Calculated properties

formula	space group	functional	computed bandgap [eV]
Nb3Ag2	P63/mmc	DFT-HSE06	0.00